Relaxed structures from a DFT study of the C vacancy at the C core of the Frank partial of vacancy type in SiC (P63mc)

They can include metastable forms and reference structures, such as a clean host or a free molecule. Learned potentials proposed many of the starting structures, and made any amorphous part.

The defect in the dipole's cell (C359Si360, charge -2), relaxed in r2SCAN:
719
Lattice="15.9459 -19.0004 0.0069 16.0182 19.0004 0.1043 0 0 12.3107" pbc="T T T"
Si 17.705 -13.538 0.029
C 17.718 -11.619 0.038
C 12.386 -11.391 0.018
Si 15.943 -10.963 0.031
Si 10.637 -10.584 0.01
C 15.943 -9.069 0.038
C 10.608 -8.697 0.015
Si 14.185 -8.37 0.03
C 14.211 -6.495 0.037
Si 15.991 -5.927 0.049
Si 5.346 -4.934 0.016
Si 12.557 -3.348 0.044
C 5.387 -2.977 0.048
C 12.689 -1.519 0.048
Si 10.97 -0.885 0.042
Si 3.583 0.325 0.012
Si 5.382 2.985 0.029
C 5.363 4.934 0.033
Si 7.111 5.772 0.046
C 7.127 7.677 0.05
Si 21.264 -10.857 0.05
C 21.258 -8.975 0.055
Si 19.478 -8.418 0.051
C 19.49 -6.534 0.059
Si 21.244 -5.852 0.065
C 16.044 -4.059 0.06
C 21.26 -3.99 0.076
Si 17.803 -3.431 0.072
C 17.874 -1.561 0.09
Si 16.134 -0.934 0.078
Si 21.355 -0.901 0.108
C 11.004 0.907 0.053
C 16.103 0.931 0.092
Si 14.364 1.545 0.074
Si 19.521 1.549 0.136
C 8.959 2.877 0.052
C 14.276 3.407 0.072
C 19.479 3.421 0.103
Si 10.714 3.74 0.059
Si 21.243 3.977 0.113
Si 16.018 4.055 0.085
C 10.681 5.604 0.059
C 21.27 5.842 0.1
C 16.002 5.93 0.084
Si 12.451 6.373 0.07
Si 17.766 6.571 0.093
C 12.469 8.254 0.071
C 17.769 8.465 0.092
Si 10.663 8.688 0.063
Si 21.324 8.951 0.099
Si 15.995 9.081 0.084
C 21.312 10.841 0.101
Si 7.239 -2.512 0.235
C 21.246 0.921 0.2
C 7.421 -0.847 1.37
C 16.774 -16.741 1.544
C 13.233 -14.039 1.543
C 9.732 -11.114 1.546
C 7.952 -8.411 1.541
C 6.185 -5.692 1.549
C 2.639 -2.891 1.541
C 8.782 -0.208 1.544
Si 0.776 0.331 1.522
C 25.279 0.463 1.458
C 18.61 -14.175 1.567
Si 15.028 -13.485 1.556
Si 20.39 -13.469 1.575
C 15.045 -11.567 1.567
C 20.397 -11.55 1.585
Si 18.604 -10.974 1.58
Si 13.288 -10.829 1.559
C 18.602 -9.079 1.586
C 13.276 -8.939 1.565
C 23.931 -8.734 1.6
Si 16.834 -8.448 1.58
Si 22.125 -8.288 1.597
Si 11.522 -8.166 1.555
C 16.854 -6.562 1.588
C 22.126 -6.424 1.603
C 11.539 -6.288 1.557
Si 18.618 -5.926 1.598
Si 13.351 -5.843 1.573
Si 23.874 -5.697 1.602
Si 8.012 -5.299 1.576
C 18.655 -4.057 1.609
C 13.417 -3.994 1.581
C 23.849 -3.881 1.602
C 8.068 -3.46 1.632
Si 15.193 -3.421 1.597
Si 20.404 -3.394 1.618
Si 9.858 -3.079 1.59
Si 25.499 -2.959 1.605
C 29.119 -2.932 1.607
Si 4.475 -2.283 1.571
C 15.28 -1.556 1.608
C 20.49 -1.538 1.641
C 10.018 -1.239 1.589
Si 24.226 -1.082 1.567
Si 13.548 -0.926 1.595
Si 18.732 -0.931 1.633
C 4.397 -0.331 1.573
C 30.89 -0.302 1.614
Si 27.188 0.526 1.558
C 13.538 0.918 1.608
Si 11.789 1.486 1.595
Si 16.939 1.561 1.636
C 6.293 2.406 1.563
C 27.367 2.518 1.611
Si 2.651 2.899 1.55
Si 29.183 3.024 1.631
Si 8.011 3.324 1.585
C 11.658 3.308 1.598
C 16.881 3.439 1.626
Si 23.873 3.785 1.597
Si 13.391 3.981 1.609
Si 18.632 4.053 1.639
C 8.02 5.236 1.589
C 23.929 5.635 1.616
C 13.362 5.836 1.61
C 18.633 5.93 1.634
Si 25.75 5.99 1.635
Si 9.77 6.101 1.597
Si 15.119 6.535 1.621
Si 20.413 6.501 1.638
C 9.798 7.987 1.599
Si 7.984 8.389 1.592
C 15.123 8.423 1.621
C 20.417 8.385 1.637
Si 23.993 8.705 1.639
Si 13.331 8.943 1.612
Si 18.66 9.08 1.633
C 13.325 10.844 1.61
C 18.652 10.98 1.632
Si 11.518 11.307 1.602
Si 22.209 11.405 1.645
Si 16.87 11.638 1.623
C 11.504 13.221 1.6
C 16.856 13.56 1.623
Si 13.228 14.094 1.605
Si 18.659 14.184 1.638
Si 14.981 16.759 1.613
C 18.672 0.931 1.665
C 22.085 3.354 1.655
Si 22.17 1.498 1.769
Si 6.136 0.418 1.87
Si 24.465 1.264 2.958
C 14.039 -16.69 3.066
Si 15.866 -16.093 3.083
C 15.911 -14.165 3.095
Si 17.706 -13.54 3.107
Si 12.38 -13.305 3.083
C 17.718 -11.621 3.116
C 12.389 -11.394 3.096
Si 15.943 -10.964 3.109
Si 21.263 -10.86 3.129
Si 10.641 -10.59 3.087
C 15.944 -9.07 3.115
C 21.258 -8.976 3.133
C 10.617 -8.708 3.093
Si 14.186 -8.372 3.107
Si 19.478 -8.418 3.128
Si 24.806 -8.028 3.14
Si 8.863 -7.897 3.089
C 14.211 -6.496 3.113
C 19.489 -6.534 3.137
C 24.808 -6.16 3.141
C 8.872 -6.028 3.099
Si 15.991 -5.927 3.126
Si 21.244 -5.852 3.143
Si 10.686 -5.615 3.104
Si 26.53 -5.255 3.145
Si 5.35 -4.932 3.088
C 16.044 -4.059 3.136
C 10.76 -3.76 3.117
Si 12.578 -3.363 3.128
Si 17.803 -3.432 3.148
Si 22.997 -3.303 3.14
C 26.498 -3.329 3.144
C 5.381 -2.981 3.105
Si 28.166 -2.326 3.141
C 12.724 -1.534 3.138
C 23.155 -1.412 3.125
Si 11.017 -0.912 3.13
C 1.664 -0.315 3.074
C 28.071 -0.272 3.114
Si 3.473 0.318 3.093
Si 9.168 0.945 3.106
C 10.998 0.884 3.128
Si 14.364 1.542 3.15
C 3.558 2.268 3.095
C 8.952 2.831 3.119
Si 5.359 3.007 3.102
C 24.697 3.092 3.124
C 14.277 3.404 3.149
Si 10.707 3.726 3.133
C 5.356 4.941 3.112
C 10.676 5.595 3.136
Si 7.109 5.769 3.124
Si 12.448 6.369 3.147
C 7.126 7.674 3.129
C 12.467 8.251 3.149
Si 10.661 8.686 3.14
C 10.669 10.568 3.139
C 14.157 13.495 3.147
C 21.259 -3.99 3.153
Si 7.257 -2.485 3.169
C 17.874 -1.561 3.166
Si 16.133 -0.936 3.153
Si 21.354 -0.901 3.186
Si 29.958 0.355 3.15
C 16.102 0.929 3.168
Si 19.521 1.549 3.213
Si 26.538 3.315 3.153
C 19.479 3.421 3.181
Si 21.243 3.977 3.19
Si 16.018 4.053 3.162
C 26.601 5.239 3.174
C 21.269 5.841 3.178
C 16.002 5.929 3.161
Si 23.071 6.314 3.161
Si 17.766 6.57 3.171
C 23.075 8.186 3.175
C 17.769 8.465 3.17
Si 21.324 8.947 3.178
Si 15.994 9.08 3.162
C 21.311 10.835 3.181
C 15.982 10.984 3.16
Si 14.183 11.556 3.15
Si 19.554 11.594 3.174
C 19.552 13.516 3.176
Si 15.941 14.191 3.158
C 15.906 16.118 3.159
Si 17.729 16.756 3.177
C 21.246 0.921 3.277
Si 6.133 0.429 4.279
C 25.28 0.463 4.536
C 16.77 -16.742 4.627
C 18.608 -14.176 4.649
C 13.234 -14.04 4.621
Si 15.029 -13.486 4.634
C 15.047 -11.569 4.645
C 9.732 -11.117 4.624
Si 13.29 -10.831 4.637
C 13.281 -8.943 4.644
C 7.95 -8.425 4.622
Si 11.528 -8.174 4.636
C 11.551 -6.3 4.642
C 6.191 -5.691 4.621
Si 8.017 -5.288 4.633
C 2.638 -2.889 4.611
Si 4.48 -2.282 4.628
Si 24.226 -1.082 4.645
C 4.399 -0.325 4.622
Si 0.765 0.33 4.616
Si 27.189 0.525 4.636
C 6.29 2.393 4.643
Si 2.646 2.9 4.636
Si 20.389 -13.473 4.661
C 20.396 -11.553 4.665
Si 18.604 -10.975 4.658
C 18.602 -9.08 4.664
C 23.931 -8.735 4.677
Si 16.834 -8.448 4.658
Si 22.125 -8.289 4.674
C 16.852 -6.561 4.666
C 22.126 -6.424 4.681
Si 18.617 -5.926 4.676
Si 13.358 -5.848 4.655
Si 23.874 -5.698 4.68
C 18.653 -4.057 4.688
C 13.429 -4.001 4.666
C 23.849 -3.881 4.68
C 8.07 -3.442 4.652
Si 15.2 -3.422 4.678
Si 20.402 -3.394 4.696
Si 9.861 -3.09 4.657
Si 25.499 -2.959 4.683
C 29.115 -2.933 4.686
C 15.292 -1.558 4.691
C 20.488 -1.539 4.719
C 10.035 -1.249 4.67
C 7.427 -0.86 4.688
Si 13.565 -0.93 4.679
Si 18.729 -0.931 4.711
C 30.884 -0.303 4.701
C 8.791 -0.228 4.662
C 13.539 0.915 4.685
C 18.671 0.93 4.743
Si 11.788 1.48 4.67
Si 16.939 1.56 4.713
C 27.367 2.518 4.689
Si 29.184 3.023 4.709
Si 8.012 3.304 4.655
C 11.655 3.302 4.671
C 16.881 3.438 4.703
C 22.085 3.354 4.732
Si 23.872 3.785 4.675
Si 13.39 3.978 4.685
Si 18.632 4.052 4.717
C 8.021 5.222 4.662
C 23.929 5.635 4.695
C 13.361 5.833 4.687
C 18.633 5.929 4.711
Si 25.75 5.988 4.713
Si 9.768 6.096 4.672
Si 15.118 6.533 4.698
Si 20.413 6.5 4.716
C 9.798 7.983 4.676
Si 7.984 8.388 4.668
C 15.122 8.422 4.699
C 20.417 8.383 4.716
Si 23.991 8.698 4.719
Si 13.33 8.942 4.689
Si 18.66 9.08 4.711
C 13.324 10.843 4.688
C 18.652 10.98 4.711
Si 11.517 11.306 4.68
Si 22.213 11.404 4.722
Si 16.87 11.638 4.701
C 11.503 13.22 4.678
C 16.856 13.56 4.699
Si 13.227 14.093 4.683
Si 18.661 14.186 4.711
Si 14.976 16.758 4.695
Si 22.17 1.498 4.847
Si 24.466 1.263 6.035
C 14.038 -16.69 6.146
Si 7.258 -2.402 6.131
Si 15.866 -16.092 6.165
C 15.91 -14.165 6.175
Si 17.705 -13.54 6.187
Si 12.38 -13.306 6.161
C 17.718 -11.621 6.195
C 12.389 -11.395 6.174
Si 15.943 -10.964 6.187
Si 21.264 -10.859 6.205
Si 10.641 -10.591 6.166
C 15.944 -9.07 6.194
C 21.258 -8.976 6.21
C 10.618 -8.71 6.173
Si 14.186 -8.372 6.188
Si 19.478 -8.418 6.206
Si 24.806 -8.028 6.217
Si 8.865 -7.9 6.16
C 14.211 -6.496 6.197
C 19.489 -6.534 6.214
C 24.808 -6.16 6.219
C 8.875 -6.034 6.162
Si 15.991 -5.928 6.207
Si 21.244 -5.852 6.22
Si 10.688 -5.618 6.18
Si 26.529 -5.255 6.223
Si 5.358 -4.92 6.154
C 16.043 -4.059 6.22
C 21.259 -3.99 6.231
C 10.764 -3.763 6.19
Si 12.581 -3.364 6.205
Si 17.803 -3.432 6.229
Si 22.997 -3.303 6.217
C 26.498 -3.329 6.222
C 5.389 -2.962 6.158
Si 28.166 -2.326 6.221
C 17.874 -1.561 6.247
C 12.732 -1.536 6.218
C 23.155 -1.412 6.202
Si 11.029 -0.913 6.206
Si 16.133 -0.936 6.237
C 1.704 -0.31 6.156
C 28.07 -0.271 6.195
Si 3.545 0.331 6.174
Si 29.956 0.355 6.233
Si 9.186 0.947 6.202
C 11.011 0.884 6.21
C 16.103 0.929 6.247
Si 14.365 1.541 6.227
C 3.569 2.268 6.176
C 8.953 2.829 6.196
Si 5.373 2.967 6.183
C 24.697 3.092 6.202
Si 26.538 3.315 6.231
C 14.277 3.404 6.225
Si 10.709 3.727 6.208
Si 16.018 4.053 6.239
C 5.362 4.923 6.191
C 10.676 5.594 6.212
Si 7.108 5.765 6.197
C 16.002 5.928 6.239
Si 23.071 6.314 6.241
Si 12.449 6.369 6.224
Si 17.766 6.57 6.248
C 7.126 7.672 6.203
C 12.468 8.251 6.226
C 17.769 8.465 6.248
Si 10.662 8.686 6.216
Si 15.994 9.08 6.239
C 10.669 10.568 6.216
C 15.982 10.984 6.238
Si 14.183 11.556 6.228
Si 19.556 11.597 6.25
C 14.158 13.497 6.224
C 19.557 13.522 6.25
Si 15.943 14.194 6.235
C 15.911 16.122 6.236
Si 21.354 -0.901 6.263
Si 19.521 1.549 6.291
C 19.479 3.421 6.259
Si 21.243 3.977 6.268
C 26.601 5.239 6.252
C 21.269 5.841 6.256
C 23.075 8.186 6.257
Si 21.324 8.947 6.255
C 21.311 10.835 6.257
Si 17.738 16.761 6.251
C 21.246 0.921 6.355
C 8.081 -3.476 7.643
C 25.279 0.463 7.614
C 16.777 -16.741 7.707
C 18.611 -14.176 7.727
C 13.233 -14.039 7.7
Si 15.028 -13.485 7.713
Si 20.391 -13.471 7.731
C 15.045 -11.567 7.723
C 20.397 -11.552 7.741
C 9.732 -11.114 7.703
Si 18.605 -10.975 7.736
Si 13.288 -10.829 7.716
C 18.603 -9.079 7.742
C 13.277 -8.94 7.723
C 7.953 -8.412 7.703
Si 16.834 -8.448 7.736
Si 11.523 -8.167 7.717
C 16.854 -6.562 7.745
C 11.54 -6.29 7.729
Si 13.352 -5.844 7.738
C 6.187 -5.692 7.692
Si 8.017 -5.306 7.682
Si 9.864 -3.085 7.717
C 2.646 -2.886 7.685
Si 4.485 -2.281 7.689
C 10.036 -1.244 7.738
Si 24.226 -1.082 7.723
C 4.433 -0.32 7.728
C 8.8 -0.218 7.735
Si 0.786 0.332 7.692
Si 27.188 0.526 7.715
Si 11.799 1.487 7.747
C 6.306 2.393 7.724
Si 2.654 2.899 7.714
Si 8.019 3.325 7.73
C 11.66 3.308 7.746
C 8.021 5.235 7.735
Si 9.771 6.101 7.748
Si 7.985 8.389 7.744
C 23.931 -8.734 7.754
Si 22.125 -8.288 7.752
C 22.126 -6.424 7.758
Si 18.618 -5.926 7.754
Si 23.874 -5.697 7.758
C 18.655 -4.057 7.766
C 13.418 -3.995 7.753
C 23.849 -3.881 7.757
Si 15.194 -3.421 7.761
Si 20.403 -3.394 7.774
Si 25.499 -2.959 7.76
C 29.12 -2.931 7.765
C 15.283 -1.556 7.776
C 20.49 -1.538 7.797
C 7.449 -0.894 7.774
Si 13.552 -0.928 7.767
Si 18.731 -0.931 7.79
C 30.896 -0.302 7.779
C 13.544 0.917 7.765
C 18.672 0.93 7.821
Si 16.939 1.561 7.791
C 27.367 2.518 7.767
Si 29.183 3.025 7.788
C 16.881 3.439 7.781
C 22.085 3.354 7.81
Si 23.873 3.785 7.753
Si 13.393 3.982 7.761
Si 18.632 4.053 7.794
C 23.929 5.635 7.773
C 13.363 5.837 7.764
C 18.633 5.93 7.789
Si 25.75 5.99 7.792
Si 15.119 6.535 7.775
Si 20.413 6.501 7.794
C 9.798 7.987 7.753
C 15.123 8.423 7.777
C 20.417 8.385 7.794
Si 23.993 8.705 7.799
Si 13.331 8.943 7.767
Si 18.66 9.08 7.787
C 13.325 10.844 7.765
C 18.652 10.982 7.787
Si 11.518 11.307 7.757
Si 22.21 11.405 7.796
Si 16.871 11.64 7.778
C 11.505 13.221 7.756
C 16.859 13.562 7.775
Si 13.229 14.095 7.761
Si 18.663 14.187 7.785
Si 14.984 16.76 7.773
Si 22.17 1.498 7.924
Si 6.165 0.426 8.091
Si 7.253 -2.557 9.041
Si 24.465 1.264 9.113
C 14.04 -16.689 9.223
Si 15.868 -16.091 9.242
Si 12.378 -13.303 9.239
Si 10.637 -10.584 9.244
Si 8.855 -7.871 9.248
Si 5.346 -4.939 9.226
C 5.39 -2.984 9.214
C 1.712 -0.311 9.245
C 15.911 -14.164 9.252
Si 17.706 -13.539 9.264
C 17.718 -11.62 9.272
C 12.386 -11.391 9.252
Si 15.943 -10.963 9.265
Si 21.264 -10.859 9.282
C 15.943 -9.07 9.272
C 21.258 -8.975 9.288
C 10.609 -8.698 9.252
Si 14.185 -8.371 9.265
Si 19.478 -8.418 9.284
Si 24.806 -8.028 9.295
C 14.211 -6.495 9.274
C 19.489 -6.534 9.292
C 24.809 -6.159 9.297
C 8.85 -5.982 9.257
Si 15.991 -5.927 9.284
Si 21.244 -5.852 9.298
Si 10.672 -5.593 9.267
Si 26.53 -5.254 9.3
C 16.044 -4.059 9.297
C 21.259 -3.99 9.309
C 10.73 -3.729 9.284
Si 12.559 -3.35 9.29
Si 17.803 -3.431 9.307
Si 22.997 -3.303 9.295
C 26.499 -3.328 9.299
Si 28.167 -2.325 9.298
C 17.875 -1.561 9.324
C 12.694 -1.521 9.308
C 23.156 -1.412 9.28
Si 10.977 -0.889 9.293
Si 16.135 -0.934 9.315
Si 21.355 -0.901 9.341
C 28.072 -0.271 9.271
Si 3.549 0.323 9.269
Si 29.96 0.356 9.309
C 11.013 0.903 9.282
C 16.104 0.931 9.325
Si 9.191 1.013 9.268
Si 14.366 1.545 9.307
C 3.58 2.271 9.26
C 8.967 2.878 9.264
Si 5.377 3.014 9.263
C 24.696 3.092 9.28
Si 26.538 3.315 9.309
C 14.276 3.407 9.303
C 19.479 3.421 9.336
Si 10.718 3.742 9.282
Si 21.243 3.977 9.346
Si 16.018 4.055 9.317
C 5.362 4.944 9.268
C 26.601 5.24 9.33
C 10.682 5.605 9.289
Si 7.114 5.775 9.275
C 21.27 5.842 9.334
C 16.002 5.93 9.317
Si 23.071 6.315 9.319
Si 12.452 6.374 9.301
Si 17.767 6.571 9.326
C 7.127 7.677 9.281
C 23.074 8.188 9.334
C 12.469 8.254 9.304
C 17.769 8.466 9.325
Si 10.663 8.689 9.294
Si 21.324 8.951 9.334
Si 15.995 9.082 9.317
C 10.669 10.57 9.294
C 21.312 10.841 9.337
C 15.983 10.986 9.316
Si 14.184 11.558 9.305
Si 19.553 11.594 9.328
C 14.161 13.499 9.302
C 19.552 13.517 9.327
Si 15.948 14.196 9.313
C 15.922 16.124 9.316
Si 17.755 16.761 9.333
C 21.246 0.921 9.433
Si 19.521 1.549 9.369
Si 6.407 0.502 10.466
C 25.279 0.463 10.691
C 16.777 -16.74 10.782
C 18.611 -14.174 10.804
C 13.233 -14.038 10.776
Si 15.027 -13.484 10.789
Si 20.391 -13.467 10.815
C 15.045 -11.566 10.8
C 20.397 -11.549 10.819
C 9.73 -11.112 10.78
Si 18.605 -10.973 10.813
Si 13.287 -10.828 10.793
C 18.603 -9.079 10.819
C 13.275 -8.938 10.8
C 23.931 -8.734 10.832
C 7.947 -8.409 10.778
Si 16.834 -8.448 10.813
Si 22.125 -8.288 10.829
Si 11.522 -8.163 10.791
C 16.855 -6.562 10.822
C 22.126 -6.424 10.836
C 11.538 -6.286 10.799
Si 18.618 -5.926 10.831
Si 13.351 -5.841 10.811
C 6.178 -5.67 10.777
Si 23.874 -5.697 10.835
Si 7.978 -5.202 10.785
C 18.655 -4.057 10.843
C 13.416 -3.993 10.824
C 23.849 -3.881 10.835
Si 15.193 -3.42 10.835
C 7.985 -3.264 10.796
Si 9.804 -3.01 10.808
Si 25.499 -2.959 10.838
C 2.678 -2.88 10.767
C 29.121 -2.931 10.841
Si 4.543 -2.28 10.787
C 15.282 -1.554 10.848
C 9.888 -1.152 10.817
Si 24.227 -1.082 10.8
Si 13.553 -0.921 10.837
C 4.557 -0.327 10.807
C 8.654 0.065 10.8
Si 0.782 0.332 10.77
Si 27.188 0.526 10.791
C 13.542 0.923 10.842
Si 11.794 1.493 10.828
C 6.336 2.438 10.806
C 27.367 2.519 10.844
Si 2.654 2.901 10.792
C 11.656 3.314 10.828
Si 8.04 3.351 10.813
Si 23.873 3.786 10.831
Si 13.391 3.984 10.841
C 8.03 5.25 10.817
C 13.363 5.838 10.843
Si 9.776 6.107 10.828
C 9.8 7.991 10.831
Si 7.985 8.39 10.824
Si 13.331 8.944 10.845
C 13.325 10.845 10.843
Si 11.518 11.307 10.835
C 11.505 13.222 10.833
Si 13.23 14.095 10.838
Si 14.985 16.761 10.849
Si 20.404 -3.394 10.851
C 20.49 -1.538 10.874
Si 18.732 -0.931 10.867
C 30.893 -0.301 10.854
C 18.672 0.931 10.899
Si 16.94 1.562 10.869
Si 29.183 3.025 10.864
C 16.881 3.44 10.859
C 22.085 3.354 10.888
Si 18.632 4.053 10.872
C 23.929 5.636 10.85
C 18.633 5.931 10.867
Si 25.75 5.991 10.869
Si 15.119 6.536 10.853
Si 20.413 6.501 10.871
C 15.123 8.424 10.854
C 20.417 8.386 10.871
Si 23.991 8.707 10.875
Si 18.66 9.08 10.866
C 18.652 10.981 10.865
Si 22.214 11.416 10.877
Si 16.872 11.642 10.856
C 16.864 13.566 10.855
Si 18.671 14.191 10.867
Si 22.17 1.498 11.002
Si 24.466 1.264 12.19
C 14.038 -16.689 12.299
Si 15.866 -16.09 12.316
C 15.91 -14.163 12.328
Si 12.379 -13.303 12.316
Si 8.854 -7.869 12.313
C 8.848 -5.978 12.316
Si 10.671 -5.59 12.329
C 10.726 -3.726 12.336
C 1.723 -0.309 12.298
C 28.07 -0.271 12.347
Si 9.176 1.012 12.342
C 3.582 2.268 12.325
Si 24.806 -8.028 12.373
C 24.808 -6.159 12.374
Si 26.53 -5.254 12.378
Si 22.997 -3.303 12.373
C 26.498 -3.328 12.377
Si 28.166 -2.325 12.374
C 23.156 -1.412 12.358
Si 29.956 0.356 12.383
C 24.697 3.092 12.357
Si 26.538 3.315 12.386
C 26.601 5.24 12.407
Si 23.071 6.315 12.395
C 23.074 8.188 12.41
C 10.669 10.57 12.372
C 15.983 10.986 12.392
Si 14.184 11.558 12.383
Si 19.553 11.595 12.407
C 14.161 13.499 12.38
C 19.552 13.519 12.41
Si 15.947 14.196 12.391
C 15.922 16.124 12.39
Si 17.756 16.764 12.405
